Calculated properties

hydroxylated monoclinic HfO2(-111), with 2.3 terminal OH and 2.3 bridging OH per nm², reaction Hf(NMe2)4 → Hf(NMe2)3* + NMe2* (Hf(NMe2)4 = tetrakis(dimethylamido)hafnium) at a full inhibitor layer of (dimethylamino)trimethylsilane (bound by SiMe3(NMe2) + H* → SiC3H9* + C2H7N; 3.1 per nm²), less one molecule per cell,, 1.31 nm² cell / r²SCAN+rVV10 (remark: not checked against measurements; other bonds change too; the reference layer relaxed to a lower form) / ΔE, separated reactants → adsorbed products: -0.55 eV
bare TiN(100), reaction Co(CO)3(NO) → O* + C3CoNO3* at a full inhibitor layer of aniline (bound by aniline → C6H6N* + ½ H2; 4.5 per nm²), less one molecule per cell,, 1.78 nm² cell, gas at 10 Pa / transition-state theory on optB88-vdW//r²SCAN+rVV10 (remark: not checked against measurements; from a constrained structure, not a true saddle; the top may be a constrained point on the way into the layer; with estimated vibrations) / log10(r$_{net}$ / s⁻¹) per site at 150 °C, competing reactions neglected: 3.6 / log10(r$_{net}$ / s⁻¹) per site at 250 °C, competing reactions neglected: 0.7 / log10(r$_{net}$ / s⁻¹) per site at 350 °C, competing reactions neglected: -1.9
clean W(110) surface, reaction HfCp(NMe2)3 → C11H22HfN3* + H* (by C-H scission; HfCp(NMe2)3 = (cyclopentadienyl)tris(dimethylamido)hafnium) at a full inhibitor layer of (dimethylamino)dimethyl(octyl)silane (bound by SiMe2(nOct)(NMe2) → SiC11H26N* + CH3*; 1.3 per nm²), cell footprint 1.48 nm², gas pressure set to 10 Pa / transition-state theory on optB88-vdW//r²SCAN+rVV10 (remark: not checked against measurements; an unconfirmed saddle; assumes that the H is carried off; with estimated vibrations) / log10(r$_{net}$ / s⁻¹) per site at 150 °C, competing reactions neglected: -5.9 / log10(r$_{net}$ / s⁻¹) per site at 250 °C, competing reactions neglected: -6.2 / log10(r$_{net}$ / s⁻¹) per site at 350 °C, competing reactions neglected: -6.3
Ru(0001)-(1×1)-H with H in fcc sites, reaction Ru(tmm)(CO)3 → Ru(tmm)(CO)2* + CO* (Ru(tmm)(CO)3 = tricarbonyl(trimethylenemethane)ruthenium), A = 1.01 nm² per cell / rev-vdW-DF2//r²SCAN+rVV10 (remark: not checked against measurements) / ΔE, separated reactants → adsorbed products: -0.09 eV
amorphous SiO$_2$ with 4.1 OH/nm², reaction O-H* + SiH2I2 → O-SiHI2* + H2 at a full inhibitor layer of (dimethylamino)trimethylsilane (bound by SiMe3(NMe2) + H* → SiC3H9* + C2H7N; 2.8 per nm²), less one molecule per cell,, A = 1.45 nm² per cell / HSE06-D3(BJ)//r²SCAN+rVV10 (remark: not checked against measurements; one patch of a glass that a learned potential made; the slab has a lower form) / ΔE, separated reactants → adsorbed products: -0.82 eV / net reaction energy with reactants and products at infinite separation: -0.75 eV